the step N<sub>2</sub>H<sub>4</sub>* + F* → NH<sub>2</sub>NH* + HF* on Ir(111) with a preadsorbed F coverage of 7.8 nm⁻² (simulation cell of 1.03 nm² in the surface plane) was studied in harmonic transition-state theory on r2SCAN+rVV10//rev-vdW-DF2 (remark: the same calculation in rev-vdW-DF2 missed its lab check on clean surfaces' barriers; a lower minimum lies just before the saddle; may be too fast, as any rise to the separated fragments isn't counted), where its log10 of the forward rate constant in s⁻¹ at 200 °C, per site at unit coverages equals 6.5, its log10 of the forward rate constant in s⁻¹ at 300 °C, per site at unit coverages equals 7.7 and its log10 of the forward rate constant in s⁻¹ at 400 °C, per site at unit coverages equals 8.5. Within harmonic transition-state theory on r2SCAN+rVV10//rev-vdW-DF2, H atom transfer from adsorbed Ni(C<sub>2</sub>H<sub>5</sub>)Cl to the Al-terminated NiAl(100) surface, leaving Ni(C<sub>2</sub>H<sub>4</sub>)Cl* (remark: the same calculation in rev-vdW-DF2 missed its lab check on barriers; the barrier may be too low, as DFT didn't follow the whole path) is found to have a log10 k<sub>f</sub>(200 °C) in s⁻¹ of 11.2, a log10 k<sub>f</sub>(300 °C) in s⁻¹ of 11.5, a log10 k<sub>f</sub>(400 °C) in s⁻¹ of 11.7 and a log10 k<sub>b</sub> (s⁻¹ per site, unit coverages) at 300 °C of 7.8. the reaction NH3* + Br* → NH2* + HBr* on Si-terminated Mo5Si3(110) was studied in harmonic transition-state theory on optB88-vdW//rev-vdW-DF2 (remark: the same calculation in rev-vdW-DF2 missed its lab check on barriers), where its log10 of the forward rate constant in s⁻¹ at 200 °C, per site at unit coverages equals -3.4, its log10 of the forward rate constant in s⁻¹ at 300 °C, per site at unit coverages equals -0.6, its log10 of the forward rate constant in s⁻¹ at 400 °C, per site at unit coverages equals 1.3 and its log10 k<sub>b</sub> (s⁻¹ per site, unit coverages) at 300 °C equals 8.0. Within harmonic transition-state theory on optB88-vdW//rev-vdW-DF2, CH<sub>3</sub>CH<sub>2</sub>OH* → CH<sub>3</sub>CH<sub>2</sub>O* + H* on Ru(0001) precovered with 1.3 hfac nm⁻² (1.59 nm² cell, hfac: hexafluoroacetylacetonate) (remark: the same calculation in rev-vdW-DF2 missed its lab check on clean surfaces' barriers; the barrier may be too high, as the path starts above the reactants' lowest state) is found to have a log10 k<sub>f</sub>(200 °C) in s⁻¹ of 2.1, a log10 k<sub>f</sub>(300 °C) in s⁻¹ of 4.0, a log10 k<sub>f</sub>(400 °C) in s⁻¹ of 5.4 and a log10 k<sub>b</sub> (s⁻¹ per site, unit coverages) at 300 °C of -0.3. Within harmonic transition-state theory on RPBE//rev-vdW-DF2, the surface reaction Rh(hfac)(CO)<sub>2</sub>* -> Rh(hfac)(CO)* + CO* over the (211) facet of Rh precovered with 11.2 B per nm² (1.78 nm² cell, hfac: hexafluoroacetylacetonate) (remark: may be too fast, as any rise to the separated fragments isn't counted) is found to have a log10 k<sub>f</sub>(200 °C) in s⁻¹ of 12.3, a log10 k<sub>f</sub>(300 °C) in s⁻¹ of 12.5, a log10 k<sub>f</sub>(400 °C) in s⁻¹ of 12.6 and a log₁₀ of the surface reaction probability per collision from the gas phase at 300 °C of -2.0. the reaction AlCl* → Al* + Cl* on Al/Cu-terminated θ-CuAl2(101) was studied in harmonic transition-state theory on RPBE//rev-vdW-DF2, where its log10 k<sub>f</sub>(200 °C) in s⁻¹ equals 6.2, its log10 k<sub>f</sub>(300 °C) in s⁻¹ equals 7.2, its log10 k<sub>f</sub>(400 °C) in s⁻¹ equals 8.0, its log10 k<sub>b</sub> (s⁻¹ per site, unit coverages) at 300 °C equals 9.1 and its log₁₀ of the surface reaction probability per collision from the gas phase at 300 °C equals 0.0. Within harmonic transition-state theory on optB88-vdW//rev-vdW-DF2, the reaction Ni(CH2CHCH2)(Cp)* → Ni(Cp)* + CH2CHCH2* on Ni/Si-terminated NiSi(111) precovered with 2.6 H per nm² (simulation cell of 1.16 nm² in the surface plane) (remark: the same calculation in rev-vdW-DF2 missed its lab check on clean surfaces' barriers; the layer rearranges into a higher form than its reference, and a lower one may exist; the barrier may be too high, as the path starts above the reactants' lowest state; may be too fast, as any rise to the separated fragments isn't counted) is found to have a log10 k<sub>f</sub>(200 °C) in s⁻¹ of 3.8, a log10 k<sub>f</sub>(300 °C) in s⁻¹ of 5.5 and a log10 k<sub>f</sub>(400 °C) in s⁻¹ of 6.7. the dissociation of adsorbed MoF<sub>6</sub> into adsorbed MoF<sub>5</sub> and F on O-precovered Mo(110) (10.7 O atoms per nm²) (simulation cell of 1.12 nm² in the surface plane) was studied in harmonic transition-state theory on rev-vdW-DF2 (remark: this method missed its lab check on clean surfaces' barriers; the layer rearranges into a higher form than its reference, and a lower one may exist; an adsorbed state may be short-lived; the layer has a lower arrangement that the search missed), where its log10 k<sub>f</sub>(200 °C) in s⁻¹ equals 9.0, its log10 k<sub>f</sub>(300 °C) in s⁻¹ equals 9.7 and its log10 k<sub>f</sub>(400 °C) in s⁻¹ equals 10.1. the reaction MoOCl<sub>4</sub>* + Si* -> MoOCl<sub>3</sub>* + SiCl* on silicon-terminated tetragonal MoSi<sub>2</sub>(112) precovered with 16.9 Si/nm² (simulation cell of 1.24 nm² in the surface plane) was studied in harmonic transition-state theory on optB88-vdW//rev-vdW-DF2 (remark: the same calculation in rev-vdW-DF2 missed its lab check on clean surfaces' barriers; the surface itself rearranges; the layer rearranges into a lower form than its reference; the layer has a lower arrangement that the search missed; the barrier may be too high, as the path starts above the reactants' lowest state; the barrier may be too low, as DFT didn't follow the whole path; DFT didn't follow the whole path; may be too fast, as any rise to the separated fragments isn't counted), where its log10 of the forward rate constant in s⁻¹ at 200 °C, per site at unit coverages equals 0.8, its log10 of the forward rate constant in s⁻¹ at 300 °C, per site at unit coverages equals 3.1 and its log10 of the forward rate constant in s⁻¹ at 400 °C, per site at unit coverages equals 4.7. the reaction Si<sub>2</sub>Cl<sub>6</sub>* → SiCl<sub>2</sub>SiCl<sub>3</sub>* + Cl* on Si-terminated CoSi<sub>2</sub>(111) precovered with 1.3 iPr-amd per nm² (1.49 nm² cell, iPr-amd: N,N'-diisopropylacetamidinate) was studied in harmonic transition-state theory on optB88-vdW//rev-vdW-DF2 (remark: the same calculation in rev-vdW-DF2 missed its lab check on clean surfaces' barriers; may be too fast, as any rise to the separated fragments isn't counted), where its log10 k<sub>f</sub>(200 °C) in s⁻¹ equals 5.9, its log10 k<sub>f</sub>(300 °C) in s⁻¹ equals 7.0, its log10 k<sub>f</sub>(400 °C) in s⁻¹ equals 7.8 and its log10 of the reactive sticking coefficient at 300 °C, neglecting site blocking by the layer equals -3.9. the dissociation step SiH<sub>2</sub>SiH<sub>2</sub>(ad) → 2 SiH<sub>2</sub>(ad) on the HfSi(210) slab terminated by Si atoms (lattice constants b < c < a) was studied in harmonic transition-state theory on rev-vdW-DF2 (remark: this method missed its lab check on barriers), where its log10 k<sub>f</sub>(200 °C) in s⁻¹ equals 4.1, its log10 k<sub>f</sub>(300 °C) in s⁻¹ equals 5.7, its log10 k<sub>f</sub>(400 °C) in s⁻¹ equals 6.8 and its log10 k<sub>b</sub> (s⁻¹ per site, unit coverages) at 300 °C equals 7.4. Within harmonic transition-state theory on rev-vdW-DF2, Al(CH<sub>3</sub>)F* → AlF* + CH<sub>3</sub>* on Al/Ru-terminated RuAl(110) (remark: this method missed its lab check on barriers; no saddle, as the path falls straight to the products) is found to have a log10 k<sub>f</sub>(200 °C) in s⁻¹ of 12.3, a log10 k<sub>f</sub>(300 °C) in s⁻¹ of 12.3, a log10 k<sub>f</sub>(400 °C) in s⁻¹ of 12.3 and a log10 k<sub>b</sub> (s⁻¹ per site, unit coverages) at 300 °C of 10.3.